| Compound | Symmetry | System | Functional | Remark | Result |
|---|---|---|---|---|---|
| monoclinic HfO2(010) between TiN(001) electrodes | - | O atom (bonded to 2 Hf at 1.97 to 2.10 Å and 1 Ti at 2.08 Å; 3.0 Å from the defect's centre; 2.0 Å into the monoclinic HfO2(010) from the electrode's outer plane) at interstitial F (2.0 Å into the monoclinic HfO2(010) from the electrode's outer plane) in a stack | LAK ΔSCF on r2SCAN geometries | atoms' shifts narrowly missed their lab check; one small model of the interface; the stack has a lower, rebuilt form; includes a wider rearrangement of the stack; atoms move off their sites; the oxide's binding energies are probably too high | O 1s BE (vs. E_F, calibrated to one measured line) 530.84 eV |
| AlN(0001) with H2O adsorbed on a quarter of the first-layer Al atoms and OH on all the others | - | surface Al atom (bonded to O and 3 N; 1.8 Å below the surface's top heavy atom; one of 12 alike) | r2SCAN+rVV10 | the slab has an unscreened polarization field; the surface is metastable, as it has a lower form | bond distance R(Al–O) 1.77 Å; minimum Al–N bond length 1.89 Å; maximum Al–N bond length 1.90 Å |
| amorphous InGaZnO4 | - | O atom (bonded to 2 Ga and 1 Zn; 3.71 Å from the defect) at an O vacancy (charge 0; the missing O was bonded to 2 Ga and 1 Zn; nearest metals Ga at 1.6 Å, Ga at 1.6 Å, Zn at 2.0 Å, Zn at 3.8 Å and In at 3.8 Å) | HSE06 on r2SCAN geometries | such values missed their lab check; a learned potential made the glass | ¹⁷O QCC (C_Q) 4.88 MHz |
| Rh | Fm-3m | Rh-site W at the (111) ISF | RPBE on r2SCAN geometries | not checked against measurements | E_seg at the site nearest the fault plane, negative for binding -0.138 eV |
| molecular O2 interstitial defect in a-In2O3 | - | adjacent to a void, where the charge 0 state is a triplet O2 molecule with no metal bound to either O | DD-PBE0 | a learned potential made the glass; not checked against measurements, and a related check on crystals missed; one site in one model; includes a lasting rearrangement of the glass | E_CBM - E(-2/0) 0.10 eV; E_CBM - E(-2/-1) 0.35 eV |
| RuI3⁻(g) → RuI2⁻(g) + I(g) | - | - | ωB97M-V//ωB97X-D3(BJ) | not checked against measurements; unsure, as CCSD(T) disagrees | dissociation energy at 0 K 2.18 eV |
| NbSi2 | P6222 | off-center Si on Nb's site | r2SCAN + defect scattering theory | not checked against measurements | orientationally averaged specific residual resistivity (dilute limit) 58.8 μΩ cm per at.%; dρ_0,a/dc (c → 0) 72.3 μΩ cm per at.%; residual resistivity increase per at.% of defects along [001], dilute limit 31.8 μΩ cm per at.% |
| gaseous PbH | - | name: lead monohydride | r2SCAN-D4//ωB97X-D3(BJ) | not checked against measurements | ionisation energy (vertical) 7.39 eV; ionization energy (adiabatic) 7.39 eV; VEA 0.98 eV; EA_ad 1.00 eV; vertical detachment energy of the anion 0.99 eV |
| gaseous Ca(OH) | - | name: hydroxocalcium | ωB97M-V//ωB97X-D3(BJ) | not checked against measurements | ionisation energy (vertical) 5.42 eV; ionization energy (adiabatic) 5.37 eV; VEA 0.77 eV; EA_ad 0.82 eV; vertical detachment energy of the anion 0.82 eV |
| dissociation of an isolated TaHF3 molecule into TaHF2 and F⁻ upon capture of a free electron | - | - | B2GP-PLYP-D3(BJ)//ωB97X-D3(BJ) | not checked against measurements; a ground state's spin is unsure | 0 K thermochemical limit for the reaction 2.67 eV |
| antiparallel SnS2-on-HfS2 bilayer along the AbC AcB → AbC BaC sliding path | - | stacking order: bottom → top, anions: uppercase, in-plane lattices: strained to match | DFT (LDA) | not checked against measurements | peak interlayer shear stress (out of AbC AcB stacking) 451 MPa |
| aqueous-phase scission of the germanium–silicon bond in GeHF2-SiH3 (a molecular model for SiGe) by the HF2⁻ ion | - | 3 additional explicit water molecules, 1 M etchant, associative mechanism | PBE0-D3(BJ)/SMD//B3LYP-D4 | this method missed its lab check; B3LYP-D4 and ωB97M-V disagree, so the saddle may be misplaced; ωB97M-V's barriers for Ge and SiGe are far above those from measured etch rates | ΔG‡ at 25 °C (maximum rise in G from the reactants or any prior minimum) 150.4 kJ/mol; log10 of the Eyring rate constant per bond (s⁻¹) at 25 °C and 1 M etchant -13.6 |
| otherwise H-covered Si(110) | - | reaction Ge2H6(g) → Ge2H5* + H* (dissociative adsorption) at two top atoms that surface each other across a trough (bare Si and bare Si), 1.25 nm² cell | RPBE//r2SCAN+rVV10 | not checked against measurements | adsorption energy before reaction, E(adsorbed) − E(separated) 0.24 eV; product energy referenced to the separated reactants -1.95 eV |
| gas-phase dissociative electron attachment e⁻ + Ru(Me-amd)(CO)2 → Ru(CO)2 + Me-amd⁻ | - | Me-amd: N,N'-dimethylacetamidinato | ωB97M-V//ωB97X-D3(BJ) | not checked against measurements | 0 K thermochemical limit for the reaction 2.32 eV |
| vitreous Si4O5N2 | - | reaction Si-N + HF → Si-F + H-N of one molecule with one Si-N bond, single representative site, d(Si–N) = 1.73 Å, attacked Si coordination: 2 O + 2 N, leaving N coordination: 3 Si, ∠Si–N–Si = 131° and 131° to the breaking bond | PBE0-D3(BJ) on r2SCAN+rVV10 geometries | the same calculation in r2SCAN+rVV10 missed its lab check on reaction energies; a learned potential made the glass; the attacked bond doesn't fully break | net reaction energy E_rxn (reference: molecule in vacuum and empty glass matrix, negative values favorable) -0.18 eV |
| gas-phase dissociative ionization e⁻ + Ru(cod)(CO)3 → Ru(CO)3⁺ + cod + 2 e⁻ | - | cod: 1,5-cyclooctadiene | PBE0-D3(BJ)//ωB97X-D3(BJ) | not checked against measurements | 0 K thermochemical limit for the reaction 9.96 eV |
| amorphous In-Ga-Zn oxide (In:Ga:Zn = 1:3:6) | - | O atom (bonded to 2 In and 2 Zn; 2.92 Å from the defect) at an O vacancy holding one H (charge +1; as H on metal; the missing O was bonded to 2 In, 1 Ga and 1 Zn; nearest metals In at 1.8 Å, Zn at 2.2 Å, Ga at 2.2 Å, In at 2.5 Å and Zn at 3.4 Å) | HSE06 on r2SCAN geometries | such values missed their lab check; a learned potential made the glass; includes a lasting rearrangement of the glass | ¹⁷O QCC (C_Q) -1.06 MHz |
| non-crystalline In–Ga–Zn oxide with [In]:[Ga]:[Zn] = 2:1:1 | - | O atom (bonded to 2 In, 1 Ga and 1 Zn at 1.96 to 2.19 Å), non-defective cell, melt-quench realization 2 | r2SCAN with semicore states | such values missed their lab check; a learned potential made the glass | ¹⁷O QCC (C_Q) -2.01 MHz |
| first transition state in the aqueous oxidation of the Si-Si bond of SiH(OSiH3)(SiH3)-SiH3 (a cluster model of silicon's native oxide) by HO2⁻ | - | 3 further explicit waters, etchant at 1 mol/L, multistep oxidation; at this point: Si-O forms | ωB97M-V/SMD//B3LYP-D4 | - | Wiberg index of the scissile Si–Si bond to the leaving group 0.96; net atomic charge of the silicon centre from intrinsic atomic orbitals 0.67 e; IAO-derived partial atomic charge on the Si being displaced 0.37 e; Si-O WBO (bond being formed) 0.10 |
| wurtzite CoO(0001) with 5.7 bridging OH per nm² (a model of native cobalt oxide) | - | (cyclopentadienyl)trimethoxohafnium adsorbed, 1.40 nm² surface unit cell, gas-phase pressure of 10 Pa | transition-state theory on HSE06-D3(BJ)//r2SCAN+rVV10 | not checked against measurements; includes a rearrangement of the surface | log10(equilibrium coverage) of the molecularly adsorbed species at 250 °C, as a fraction of sites and with reactions neglected -0.9 |
| non-crystalline In–Ga–Zn oxide with [In]:[Ga]:[Zn] = 1:2:1 | - | O atom (bonded to 1 In and 2 Ga at 1.82 to 2.13 Å), non-defective cell, melt-quench realization 2 | LAK on r2SCAN geometries | such values missed their lab check; a learned potential made the glass | ¹⁷O QCC (C_Q) 4.52 MHz |
| bare Si(100), with buckled dimers (p(2×2)) versus amorphous Si3N4 with 4.3 NH2 and 4.3 NH per nm² | - | initial uptake of SiH4 with no inhibitor, precursor pressure of 10 Pa | transition-state theory on r2SCAN+rVV10 (no better than guessing on published processes) | this method missed its lab check on sticking probabilities; first steps on ideal surfaces, not a film's selectivity; one patch of a glass that a learned potential made; the slab has a lower form; this approach missed its lab check on selectivity; uptake on Si3N4 may be too low | log10 uptake rate ratio (bare Si to Si3N4) at 400 °C 10.7; log10 uptake rate ratio (bare Si to Si3N4) at 500 °C 9.4; log10 uptake rate ratio (bare Si to Si3N4) at 600 °C 7.6 |
| gas-phase GeF2(OH) fragmenting into GeF(OH) and atomic fluorine | - | - | CCSD(T)//ωB97X-D3(BJ) | not checked against measurements | bond dissociation energy D_0 2.95 eV |
| 4H-CSi | - | (O_{i}–F_{i}) defect complex, 4H phase, 0 charge state, spin-1/2 state, near-Cs symmetry | r2SCAN on HSE06 geometries | this charge is never the stable one | integrated spin density summed over all C sites 0.81 electrons; integrated spin density summed over all F sites 0.04 electrons; integrated spin density summed over all O sites 0.06 electrons; integrated spin density summed over all Si sites 0.09 electrons |